{"compound": "Cs5Hg19", "space_group": "No. 87", "system": "mercury-site gold (4-fold site), substituted fraction x = 1/19", "method": "PET-OMat-S (machine-learned potential)", "ΔE_sub [eV]": 0.0}
{"compound": "Sc2Te", "space_group": "I4/mmm", "system": "In substituting for Sc (5-fold site), 1 in 20", "method": "HSE06", "density of states N(E) averaged over approximately EF ± 0.4 eV [states/eV per atom]": 0.746}
{"compound": "Ca3SiO", "space_group": "No. 74", "system": "calcium-site chromium (10-fold site), dopant: Cr, 4.17%", "method": "HSE06", "calculated energy gap between occupied and unoccupied states [eV]": 0.191, "total magnetic moment per cell [μB]": 4, "maximum local spin moment [μB]": 3.381}
{"compound": "Pt2Pd5Al", "space_group": "No. 55", "system": "neutral interstitial nitrogen, 32-atom simulation cell", "method": "GGA-PBEsol", "density of states N(E) averaged over approximately EF ± 0.4 eV [states/eV per atom]": 0.904}
{"compound": "InGa7Se6S2", "space_group": "No. 156", "system": "indium-site lead, substituted fraction x = 1/4", "method": "LDA", "remark": "doubtful: the moment doesn't fit the electron count, so bands are partly filled on this k-mesh", "total magnetic moment per cell [μB]": 0.578, "maximum local spin moment [μB]": 0.092}
{"compound": "ZrVI6", "space_group": "No. 162", "system": "neutral iodine monovacancy, 24-atom simulation cell", "method": "LDA", "remark": "not the ground state; doubtful: the moment doesn't fit the electron count, so bands are partly filled on this k-mesh", "total magnetic moment per cell [μB]": 7.73, "maximum local spin moment [μB]": 2.455}
{"compound": "CuCoSi", "space_group": "No. 189", "method": "r²SCAN", "ρ [g/cc]": 7.334, "mean nearest-neighbor separation [Å]": 2.299, "a [Å]": 6.083, "unit cell dimension c [Å]": 3.191, "mean nearest-neighbour (NN) distance of copper for a coordination number of 15 [Å]": 2.729}
{"compound": "Zr3TaS8", "space_group": "No. 166", "system": "2D sheet, 2 layers thick", "method": "HSE12", "electron work function [eV]": 5.2}